Computed values

At the ωB97M-V//r²SCAN+rVV10 level, the reaction Ga* + 3 F* + 2 SiCl4(g) → Ga vacancy + GaFCl2(g) + 2 SiFCl3(g) at a top Ga atom (originally bonded to 5 F) on amorphous GaF3 (1.39 nm² cell) (remark: r2SCAN+rVV10 missed its lab check on which materials etch; one site of one small amorphous model) shows an energy change of the overall reaction per etched atom of 1.12 eV.
According to rev-vdW-DF2//r²SCAN+rVV10, the reaction Y* + 3 F* + HCOOH(g) → Y vacancy + YF2(HCOO)(g) + HF(g) at a top Y atom (originally bonded to 3 O and 3 F) on Y2O3(111) (bixbyite, Ia-3, fluorinated surface, 3.1 F/nm²) (in-plane supercell area: 1.94 nm2) (remark: r2SCAN+rVV10 missed its lab check on which materials etch) has an energy change of the overall reaction per etched atom of 7.52 eV.
At the HSE06-D3(BJ)//r²SCAN+rVV10 level, the reaction Hf* + 4 F* + 3 CH4(g) → Hf vacancy + HfF(CH3)3(g) + 3 HF(g) at a top Hf atom (originally bonded to 6 F) on (100) HfF4 (in-plane supercell area: 1.52 nm2) (remark: r2SCAN+rVV10 missed its lab check on which materials etch) shows an energy change of the overall reaction per etched atom of 10.08 eV.
According to r²SCAN+rVV10, the etch reaction 1/2 Sc2O3(s) + 3 Hacac(g) → Sc(acac)3(g) + 1.5 H2O(g) of Sc2O3(s) in Ia-3 has an energy change of the overall reaction per etched atom of -0.13 eV.
At the r²SCAN+rVV10 level, the reaction In* + 3 F* + 2 Hacac(g) → In vacancy + InF(acac)2(g) + 2 HF(g) at a top In atom (originally bonded to 6 F) on (01-12) InF3 (in-plane supercell area: 1.17 nm2) (remark: this method missed its lab check on which materials etch) shows an energy change of the overall reaction per etched atom of 3.73 eV.
At the ωB97M-V//r²SCAN+rVV10 level, the reaction Al* + 3 F* + 2 CO(g) → Al vacancy + AlF3(CO)2(g) at a top Al atom (originally bonded to 5 F) on 5-coordinate surface site on α-AlF3(01-12) (in-plane supercell area: 1.92 nm2) (remark: not checked against measurements) shows an energy change of the overall reaction per etched atom of 4.49 eV.
According to HSE06-D3(BJ)//r²SCAN+rVV10, the reaction Ni* + 2 HCOOH(g) → Ni vacancy holding 2 H + Ni(HCOO)2(g) at a top Ni atom (originally bonded to 5 O) on pristine NiO(100) surface (in-plane supercell area: 1.38 nm2) (remark: r2SCAN+rVV10 missed its lab check on which materials etch; another spin state is close in energy) has an energy change of the overall reaction per etched atom of 1.17 eV.
According to HSE06-D3(BJ)//r²SCAN+rVV10, the reaction Ca* + 2 F* + HBr(g) → Ca vacancy + CaFBr(g) + HF(g) at a top Ca atom (originally bonded to 7 F) on (111) CaF2 (in-plane supercell area: 1.52 nm2) (remark: r2SCAN+rVV10 missed its lab check on which materials etch) has an energy change of the overall reaction per etched atom of 5.99 eV.
At the ωB97M-V//r²SCAN+rVV10 level, the etch reaction 1/2 Ga2O3(s) + 3 HCl(g) + 2 pyridine(g) → GaCl3(py)2(g) + 1.5 H2O(g) (py = pyridine) of bulk Ga2O3 in C2/m (remark: only r2SCAN+rVV10 has a lab check's verdict) shows an energy change of the overall reaction per etched atom of -2.06 eV.
According to HSE06-D3(BJ)//r²SCAN+rVV10, the etch reaction ZrF4(s) + Hhfac(g) → ZrF3(hfac)(g) + HF(g) of ZrF4(s) in C2/c (remark: only r2SCAN+rVV10 has a lab check's verdict) has an energy change of the overall reaction per etched atom of 2.22 eV.
At the RPBE//r²SCAN+rVV10 level, the etch reaction MgF2(s) + 2 H2(g) → MgH2(g) + 2 HF(g) of MgF2(s) in P42/mnm (remark: only r2SCAN+rVV10 has a lab check's verdict) shows an energy change of the overall reaction per etched atom of 6.28 eV.
At the HSE06-D3(BJ)//r²SCAN+rVV10 level, the reaction Al* + 3 F* + 2 HCl(g) → Al vacancy + AlFCl2(g) + 2 HF(g) at a top Al atom (originally bonded to 4 F and 2 O) on amorphous AlOF (in a rebuilt form of the surface, 1.39 nm² cell) (remark: r2SCAN+rVV10 missed its lab check on which materials etch; one site of one small amorphous model) shows an energy change of the overall reaction per etched atom of 5.59 eV.
According to RPBE//r²SCAN+rVV10, the reaction La* + 3 Cl* + 3 Hhfac(g) → La vacancy + La(hfac)3(g) + 3 HCl(g) at a top La atom (originally bonded to 8 Cl) on (10-10) LaCl3 (in-plane supercell area: 1.96 nm2) (remark: r2SCAN+rVV10 missed its lab check on which materials etch) has an energy change of the overall reaction per etched atom of 1.38 eV.
At the HSE06-D3(BJ)//r²SCAN+rVV10 level, the etch reaction MgCl2(s) + NMe3(g) → MgCl2(NMe3)(g) of MgCl2(s) in R-3m (remark: only r2SCAN+rVV10 has a lab check's verdict) shows an energy change of the overall reaction per etched atom of 1.40 eV.
According to ωB97M-V//r²SCAN+rVV10, the reaction Hf* + 4 F* + SiCl4(g) → Hf vacancy + HfF3Cl(g) + SiFCl3(g) at a top Hf atom (originally bonded to already come out onto the surface, 6.3 Å from its site, and has 6 F) on fluorinated monoclinic HfO2(-111), with 18.3 F per nm² (in a rebuilt form of the surface, 1.31 nm² cell) (remark: r2SCAN+rVV10 missed its lab check on which materials etch; the surface has many rebuilt forms, and lower ones may exist; the surface is metastable, as it has a lower form) has an energy change of the overall reaction per etched atom of 2.60 eV.
At the r²SCAN+rVV10 level, the reaction Al* + 3 Hhfac(g) → Al vacancy holding 3 H + Al(hfac)3(g) at a top Al atom (originally bonded to 3 O) on bare α-Al2O3(0001) (1.37 nm² cell) (remark: this method missed its lab check on which materials etch) shows an energy change of the overall reaction per etched atom of -3.57 eV.
According to ωB97M-V//r²SCAN+rVV10, the reaction Zr* + 4 F* + 4 HBr(g) → Zr vacancy + ZrBr4(g) + 4 HF(g) at a top Zr atom (originally bonded to already come out onto the surface, 6.4 Å from its site, and has 6 F) on fluorinated monoclinic ZrO2(-111), with 18.0 F per nm² (in a rebuilt form of the surface, 1.33 nm² cell) (remark: r2SCAN+rVV10 missed its lab check on which materials etch; the surface has many rebuilt forms, and lower ones may exist; the surface is metastable, as it has a lower form) has an energy change of the overall reaction per etched atom of 3.38 eV.
According to r²SCAN+rVV10, the etch reaction LaF3(s) + 2 HNMe2(g) → LaF(NMe2)2(g) + 2 HF(g) of LaF3(s) in P-3c1 has an energy change of the overall reaction per etched atom of 7.60 eV.
According to ωB97M-V//r²SCAN+rVV10, the reaction Hf* + 4 F* + 2 CH3COOH(g) → Hf vacancy + HfF2(CH3COO)2(g) + 2 HF(g) at a top Hf atom (originally bonded to 6 F) on (100) HfF4 (in-plane supercell area: 1.52 nm2) (remark: r2SCAN+rVV10 missed its lab check on which materials etch) has an energy change of the overall reaction per etched atom of 3.69 eV.
According to RPBE//r²SCAN+rVV10, the etch reaction ScF3(s) + 2 CO(g) → ScF3(CO)2(g) of ScF3(s) in Pm-3m (remark: only r2SCAN+rVV10 has a lab check's verdict) has an energy change of the overall reaction per etched atom of 1.74 eV.
According to ωB97M-V//r²SCAN+rVV10, the reaction Y* + 3 F* + 3 Hacac(g) → Y vacancy + Y(acac)3(g) + 3 HF(g) at a top Y atom (originally bonded to 8 F) on (010) YF3 (in-plane supercell area: 1.66 nm2) (remark: r2SCAN+rVV10 missed its lab check on which materials etch) has an energy change of the overall reaction per etched atom of 5.03 eV.
According to RPBE//r²SCAN+rVV10, the reaction Sr* + 2 F* + 2 Sn(acac)2(g) → Sr vacancy + Sr(acac)2(g) + 2 SnF(acac)(g) at a top Sr atom (originally bonded to 7 F) on (111) SrF2 (in-plane supercell area: 1.29 nm2) (remark: r2SCAN+rVV10 missed its lab check on which materials etch) has an energy change of the overall reaction per etched atom of 3.21 eV.
According to ωB97M-V//r²SCAN+rVV10, the etch reaction ZnCl2(s) + Hacac(g) → ZnCl(acac)(g) + HCl(g) of ZnCl2(s) in Pna21 (remark: only r2SCAN+rVV10 has a lab check's verdict) has an energy change of the overall reaction per etched atom of 1.62 eV.
At the ωB97M-V//r²SCAN+rVV10 level, the reaction Mg* + 2 Hacnac(g) → Mg vacancy holding 2 H + Mg(acnac)2(g) (acnac = 4-iminopent-2-en-2-olate) at a top Mg atom (originally bonded to 5 O) on pristine MgO(100) surface (in-plane supercell area: 1.41 nm2) (remark: r2SCAN+rVV10 missed its lab check on which materials etch) shows an energy change of the overall reaction per etched atom of 0.54 eV.